Computed values

bilayer of MoSiGeN4 (N-Ge-N-Mo-N-Si-N from the bottom) on WSi2N4 in AbBcBbA AbBcBbA stacking, stacking listed bottom to top, anions in uppercase, layers strained to a common in-plane lattice constant / r2SCAN+rVV10 (remark: not checked against measurements) / relative stacking energy (reference: AbBcBbA BcCaCcB) 70.53 meV per unit cell / interlayer separation measured between the facing planes of atoms 3.429 angstrom / electrostatic potential of the top vacuum region relative to the bottom one 564.0 mV
parallel bilayer of MoGe2N4 in AbBcBbA AbBcBbA stacking, registry given bottom first, anions in caps / optB86b-vdW (remark: not checked against measurements) / relative stacking energy (reference: AbBcBbA BcCaCcB) 69.47 meV per unit cell / interlayer separation measured between the facing planes of atoms 3.431 angstrom